When CaTiAsCl (Pmm2) is calculated with PBEsol, the spin polarization ratio near the Fermi energy is 70.69 %.
We ran PET-OMAD-S (machine-learned potential) on hexagonal Zr3Si3Sb8 (No. 174) (remark: without LO-TO splitting) and found that its highest-frequency Γ mode without LO–TO splitting is 274 cm-1.
We ran rSCAN on orthorhombic CaGa (No. 63) (lattice fixed to that of CaSi) and found that its DOS near E_F (about ±0.2 eV) is 0.642 states/eV per atom.
We ran PBE on orthorhombic HoCoGe (No. 62) and found that its volume per atom is 17.3 Å^3/atom.
We ran PET-OMAD-S (machine-learned potential) on cubic thallium hexafluorosilicate (Tl2SiF6) (No. 225) (-3% biaxial strain in (111), no Poisson relaxation) and found that its E_strain is 5.498 meV atom⁻¹ and its average in-plane normal stress (+ tensile, − compressive) is -1.912 GPa.
When rhombohedral nickel trialuminide (NiAl3) (No. 166) is calculated with LAK, the calculated E_g is 0.00 eV. Experiment gives NiAl3 (Pnma) a band gap of 0 eV (metallic, no gap).
When HgZnTe2 (P3m1) (P3m1 order with 17% unlike pairs) is calculated with Stillinger-Weber (force field), the volume per atom is 30.9 Å^3/atom.
When B2Al2N3P (Pmm2) is calculated with PET-OMAD-S (machine-learned potential), the lowest optical-branch frequency at the BZ center (negative for an imaginary mode) is 97.69 cm-1.
When MoCrS6 (Fm-3m) is calculated with LDA, the calculated E_g is 0.00 eV.
When trigonal ordered GaTe0.25Se0.75 (No. 156) is calculated with r2SCAN+rVV10, the electron effective mass is 0.12 m_e.
We ran SevenNet-l3i5 (machine-learned potential) on Mn2Pd3Ag3 (I4mm) (+1.5% uniaxial strain along [001]) and found that its volume per atom is 16.2 Å^3/atom.
When tetragonal AgGaSeTe (No. 123) is calculated with r2SCAN (remark: without LO-TO splitting), the highest-frequency Γ mode without LO–TO splitting is 160 cm-1.
When trigonal PbSi5Ge6 (No. 156) (uniaxial strain ε = -2% along [0001]) is calculated with RPBE, the volume per atom is 24.5 Å^3/atom.
When cubic PbMgFeH6 (No. 216) is calculated with PBEsol, the unit-cell edge length a is 6.894 Å, the density is 5.947 g cm⁻³, the nearest-neighbor distance averaged over all atoms is 1.779 Å, the shortest H–neighbor distance in the first coordination shell is 1.590 Å and the longest H–neighbour distance in the first coordination sphere is 1.590 Å.
When tetragonal Ba2SbNbO6 (No. 123) is calculated with PBEsol, the formation energy per atom is -2.49 eV/atom.
We ran HSE06 on rhombohedral Li2HfMoO6 (No. 146) ((0001) plane strained biaxially by +1.6%) and found that its calculated E_g is 4.51 eV.
When rhombohedral ordered In0.6Ga0.4Sb (No. 160) ((0001) plane strained biaxially by -3%) is calculated with MACE-MPA-0 (machine-learned potential), the volume per atom is 32.2 Å^3/atom.
We ran SevenNet-l3i5 (machine-learned potential) on cubic Pb2ZnReO6 (No. 225) and found that its Voigt–Reuss–Hill shear modulus is 35.93 GPa, its Hill Young's modulus E_H is 98.70 GPa, its C11 is 161.8 GPa, its C12 is 114.0 GPa, its C44 is 47.18 GPa and its isotropic Poisson ratio (VRH) is 0.373.
We ran r2SCAN on trigonal ordered ZnS0.75Se0.25 (No. 156) and found that its B_0 is 74 GPa.
We ran rev-vdW-DF2 on cubic PbGe (No. 216) and found that its volume per atom is 33.9 Å^3/atom.
We ran HSE03 on rhombohedral La2ScAlO6 (No. 148) and found that its calculated E_g is 5.95 eV.
We ran r2SCAN on monoclinic Ge6SeTe5 (No. 8) ((001) plane strained biaxially by -1%) and found that its longest Ge–neighbour distance in the first coordination sphere is 3.277 Å and its strain component in the direction normal to (001) is 0.892 %.
When orthorhombic FeCoB2 (No. 31) is calculated with MACE-MPA-0 (machine-learned potential), the Voigt–Reuss–Hill shear modulus is 156.3 GPa and the Hill Young's modulus E_H is 390.8 GPa.
We ran SevenNet-0 (machine-learned potential) on Ba2ZrSnO6 (P4/mmm) and found that its volume per atom is 15.0 Å^3/atom.
When chalcopyrite BeSiAs2 is calculated with GLLB-SC, the hole effective mass (harmonic mean over directions) is 0.240 m_e.
When tetragonal SnZnS2 (No. 99) (pressurized to 2 GPa) is calculated with PBE+D3 (remark: doubtful), the DOS near E_F (about ±0.4 eV) is 0.202 states/eV per atom.
We ran PBEsol on rhombohedral InAlO3 (No. 161) ((0001) plane strained biaxially by +0.75%) and found that its calculated smallest valence-to-conduction band gap at the same k-point is 2.325 eV.
When WMo2N3 (C2/m) (C2/m order with 50% unlike pairs) is calculated with r2SCAN, the density is 11.52 g cm⁻³, the nearest-neighbor distance averaged over all atoms is 2.169 Å, the unit-cell edge length a is 12.46 Å, the lattice constant b is 2.844 Å, the length of lattice vector c is 7.558 Å and the β angle of the conventional unit cell is 115.8 degrees.
We ran PBE on NaAsF4 (R-3m) and found that its B_0 is 58 GPa.
We ran PW91 on hexagonal dihafnium sulfide (Hf2S) (No. 194) and found that its DOS near E_F (about ±0.2 eV) is 0.404 states/eV per atom.
When cubic CuCd3 (No. 221) is calculated with PBE, the DOS near E_F (about ±0.2 eV) is 0.340 states/eV per atom, the average Fermi velocity is 11.99 10⁵ m/s, the Voigt–Reuss–Hill shear modulus is 10.62 GPa, the Hill Young's modulus E_H is 30.18 GPa, the C11 is 80.09 GPa and the C12 is 54.97 GPa.
When orthorhombic ZrMn (No. 65) (lattice fixed to that of NbMn) is calculated with rSCAN, the electronic DOS g(E_F) is 1.256 states/eV per atom, the average Fermi velocity is 4.161 10⁵ m/s, the spin polarization ratio near the Fermi energy is -25.57 % and the largest local magnetic moment (spin contribution) is 2.614 μB.